Q: What does r2SCAN+rVV10 give for InGeTe2 in P21/c?
A: The heat of formation is -0.1 eV atom⁻¹.

Task: estimate the r2SCAN result for NiNbVO₆ in C2/m.
Answer: heat of formation -2.4 eV atom⁻¹

Task: estimate the HSE06 result for Ge₅P₆ in P2₁/m.
Answer: heat of formation 0.0 eV atom⁻¹

Q: What does r2SCAN give for Zr₃Ru₅SiSb₂ in P3m1?
A: The heat of formation is -0.7 eV atom⁻¹.

Q: What does r2SCAN give for Zn5Ga20O2N22 in Imm2?
A: The heat of formation is -0.6 eV atom⁻¹.

Task: estimate the r2SCAN+rVV10 result for ilmenite-type TiSnO₃.
Answer: heat of formation -2.6 eV atom⁻¹

Task: estimate the r2SCAN result for Mg₄B₆O₁₂Te in I4̄3m.
Answer: heat of formation -2.6 eV atom⁻¹

Task: estimate the r2SCAN result for BaGe₂ in P3̄m1.
Answer: heat of formation -0.6 eV atom⁻¹

Task: estimate the r2SCAN result for PdCdAs in I4/mmm.
Answer: heat of formation -0.3 eV atom⁻¹

Q: What does r2SCAN give for Rb₃Au₇ in Cmmm?
A: The heat of formation is -0.3 eV atom⁻¹.

Task: estimate the r2SCAN+U result for ThMo₂O₆ in Pnma.
Answer: heat of formation -2.7 eV atom⁻¹

Task: estimate the r2SCAN result for CuZn2Au3Si2Te8 in P-4.
Answer: heat of formation -0.2 eV atom⁻¹

Task: estimate the HSE06 result for GdBiFe₂O₆ in Pmn2₁.
Answer: heat of formation -2.0 eV atom⁻¹

Task: estimate the r2SCAN result for NbBSe in P3̄m1.
Answer: heat of formation -0.9 eV atom⁻¹

Q: What does r2SCAN+U give for AgCuO₂ in I4₁/a?
A: The heat of formation is -0.5 eV atom⁻¹.

Task: estimate the r2SCAN result for Nb₅SiAs₂ in I4/mcm.
Answer: heat of formation -0.7 eV atom⁻¹

Task: estimate the r2SCAN result for Li6NbTe4I3 in R3.
Answer: heat of formation -1.0 eV atom⁻¹

Task: estimate the HSE06 result for CsLu(SeO3)I2 in P21/m.
Answer: heat of formation -1.8 eV atom⁻¹

Task: estimate the PBEsol result for Ta₃Sn in Cmcm.
Answer: heat of formation 0.0 eV atom⁻¹

Q: What does r2SCAN give for Rb₃Ca₂VMo₂O₁₂ in C2/c?
A: The heat of formation is -2.6 eV atom⁻¹.

Q: What does r2SCAN give for FeBeSi in Fdd2?
A: The heat of formation is -0.3 eV atom⁻¹.

Q: What does r2SCAN give for KVCl₆ in C2/c?
A: The heat of formation is -1.5 eV atom⁻¹.

Task: estimate the r2SCAN result for ScGa₂RhO₆ in P3̄m1.
Answer: heat of formation -2.2 eV atom⁻¹

Q: What does r2SCAN give for IrAlGe in F4̄3m?
A: The heat of formation is -0.5 eV atom⁻¹.